First-principles data

| Crystal | Space group | Functional | Result |
|---|---|---|---|
| orthorhombic CsF3Fe | Cmmm, no. 65 | r2SCAN+U | formation energy from the elements -2.7 eV atom⁻¹ |
| monoclinic C14H12Cl2Te2 | C2/c, no. 15 | r2SCAN+rVV10 | E(VB) − E(VB−1) 0.15 eV |
| orthorhombic CoMoRh2 | Cmcm, no. 63 | r2SCAN | shortest Mo–Rh distance 2.59 Å; shortest Co–Rh distance 2.62 Å |
| rhombohedral Cl4Li6O | R-3c, no. 167 | r2SCAN | O quadrupolar coupling magnitude 1.18 MHz; highest zero-field quadrupole resonance frequency of the O nuclei 0.353 MHz |
| orthorhombic Br3FNp | Ima2, no. 46 | r2SCAN+rVV10 | Np-projected spin moment magnitude from a calculation with spin-orbit coupling 2.34 Bohr magnetons; net μ_spin (SOC) 2.88 μB per formula unit |
| tetragonal AgBa2Bi3Pd4 | P-4m2, no. 115 | r2SCAN+rVV10 | V/N 25 A^3/atom |
| Sr4PtAu3 | Pmm2 | r2SCAN | ε2^inter(0.5 eV) 21; ε2^inter(0.75 eV) 14; ε2^inter(1 eV) 18; ε2^inter(1.25 eV) 14; ε2^inter(1.5 eV) 11; ε2^inter(2 eV) 8.8 |
| monoclinic Ba2In3Zn | Cm, no. 8 | r2SCAN | unscreened free-carrier plasma energy ħω_p 2.93 eV; lowest principal unscreened plasma frequency 2.69 eV; energy of the lowest plasmon mode 10.25 eV; solar absorptance of an opaque sample 45 %; luminous transmittance of a 10 nm thick film 19 %; spectral extent of optical hyperbolicity 0.00 eV |
| rhombohedral CrH6K3O6 | R-3c, no. 167 | r2SCAN+U | ∂Eg/∂p 103 meV/GPa; calculated V(dE_g/dV) -3.28 eV; calculated volume deformation potential of the minimum direct band gap -3.49 eV; logarithmic volume derivative of the magnetic moment 0.04; incompressibility K 31.8 GPa |
| rhombohedral Ag2Cl6MgPb | R3, no. 146 | r2SCAN+rVV10 | density-of-states mass of conduction electrons 2.2 mₑ; effective DOS Nc (T = 300 K) 8e+19 cm^-3; splitting between the lowest and second-lowest conduction bands 0.40 eV; mh* 2.3 mₑ; density-of-states mass md* for holes 7.5 mₑ; hole effective density of states (Nv) at 300 K 5.2e+20 cm^-3 |
| Au3Sn2Bi2 | C2/m | r2SCAN+rVV10 | formation energy from the elements -0.1 eV atom⁻¹ |
| monoclinic K2O7Se2 | C2/c, no. 15 | r2SCAN shifted to the HSE06 gap | threshold energy for direct absorption of 1 per micrometer 5.89 eV; calculated absorption onset energy minus bandgap 0.54 eV; threshold energy for direct absorption of 10 per micrometer 6.41 eV; direct absorption coefficient at 589 nm 0.00 per μm; photovoltaic efficiency limit of a 0.5 μm film from direct optical transitions 0.0 % |